When Zn impurity at the Sigma 3 (111) symmetric tilt boundary about [1-10] in bcc Mo (one solute atom per 0.69 nm²) is calculated with r2SCAN (remark: only its sign was checked against measurements), the Rice-Wang change in the work of separation per solute atom (negative if embrittling) (solute at its most stable site on either fracture surface) is -0.77 eV and the change in the work of separation per area (solute at its most stable site on either fracture surface) is -0.18 J/m². When S at the (10-11)[1-210] symmetric tilt grain boundary of hcp Ru (one solute atom per 0.66 nm²) is calculated with r2SCAN (remark: only its sign was checked against measurements), the Rice-Wang change in the work of separation per solute atom (negative if embrittling) (solute left where the cleavage finds it) is -2.72 eV and the change in the work of separation per area (solute left where the cleavage finds it) is -0.66 J/m². We ran PBEsol on Ti solute at the Σ9 (111)/(-1-15)[1-10] asymmetric tilt GB in fcc Cu (one solute atom per 1.00 nm²) (remark: only its sign in r2SCAN was checked against measurements) and found that its Rice-Wang change in the work of separation per solute atom (negative if embrittling) (solute at its most stable site on either fracture surface) is 0.17 eV. We ran PBEsol on Co solute atom in the Σ9 (221)/[1-10] symmetric tilt GB of face-centred cubic Rh (one solute atom per 0.87 nm²) (remark: only its sign in r2SCAN was checked against measurements) and found that its Rice-Wang change in the work of separation per solute atom (negative if embrittling) (solute at its most stable site on either fracture surface) is 0.01 eV. We ran RPBE on substitutional S on the Si sublattice at the (211) twin boundary in C11b MoSi2 (one solute atom per 0.85 nm²) (remark: not checked against measurements) and found that its Rice-Wang change in the work of separation per solute atom (negative if embrittling) (solute at its most stable site on either fracture surface) is -1.64 eV. We ran PBEsol on substitutional Si at the Al site of the Σ5 (310)[001] symmetric tilt grain boundary in CsCl-type IrAl (one solute atom per 0.85 nm²) (remark: not checked against measurements) and found that its Rice-Wang change in the work of separation per solute atom (negative if embrittling) (solute at its most stable site on either fracture surface) is -0.55 eV. When Zr at the Cu/TaN coincidence phase boundary, (111) plane of Cu against the N-terminated (0001) plane of WC-type TaN (one solute atom per 0.66 nm², matched at 4:3 surface cells, rotated by 30°, TaN strained by -0.6% and -0.6%) is calculated with RPBE (remark: the same calculation in r2SCAN missed its lab check; an idealized interface, with no sites tried inside the TaN; the two sides sheared, so it depends on the coverage; the fracture surfaces are metastable), the Rice-Wang change in the work of separation per solute atom (negative if embrittling) (solute on the Cu fracture surface) is 3.08 eV. We ran r2SCAN+rVV10 on Zn-doped Cu(111)/bilayer graphene coincidence interface (one solute atom per 0.66 nm², matched at 12:13 surface cells, rotated by 16.1°, graphene strained by -1.5% and -1.5%) (remark: the same calculation in r2SCAN missed its lab check; an idealized interface, with no sites tried inside the graphene) and found that its Rice-Wang change in the work of separation per solute atom (negative if embrittling) (solute on the graphene fracture surface) is 2.01 eV and its change in the work of separation per area (solute on the graphene fracture surface) is 0.49 J/m². When chlorine substituted for cobalt at the Σ11 (113)[1-10] symmetrical tilt grain boundary in fluorite-structured CoSi2 (one solute atom per 0.94 nm²) is calculated with RPBE (remark: not checked against measurements; the fracture surfaces are metastable), the Rice-Wang change in the work of separation per solute atom (negative if embrittling) (solute at its most stable site on either fracture surface) is -4.47 eV. When Sn substituting for Al at the (101)[010] symmetric tilt grain boundary in θ-CuAl2 (one solute atom per 0.92 nm²) is calculated with r2SCAN (remark: not checked against measurements; a lower structure of the clean boundary exists), the Rice-Wang change in the work of separation per solute atom (negative if embrittling) (solute at its most stable site on either fracture surface) is -0.76 eV, the change in the work of separation per area (solute at its most stable site on either fracture surface) is -0.13 J/m² and the free-surface segregation energy from a substitutional site in bulk CuAl2 (negative if bound) (solute at its most stable site on either fracture surface) is -1.14 eV. When Cd at the (11-21)[1-100] symmetric tilt grain boundary of hcp Ti (one solute atom per 0.74 nm²) is calculated with RPBE (remark: only its sign in r2SCAN was checked against measurements; the host has moments that may be an artifact), the Rice-Wang change in the work of separation per solute atom (negative if embrittling) (solute left where the cleavage finds it) is -1.02 eV. When C substituting for Si at the (011) twin boundary in MnP-type NiSi (one solute atom per 0.66 nm²) is calculated with r2SCAN (remark: not checked against measurements), the Rice-Wang change in the work of separation per solute atom (negative if embrittling) (solute at its most stable site on either fracture surface) is -0.71 eV, the change in the work of separation per area (solute at its most stable site on either fracture surface) is -0.17 J/m² and the free-surface segregation energy from a substitutional site in bulk NiSi (negative if bound) (solute at its most stable site on either fracture surface) is -1.06 eV.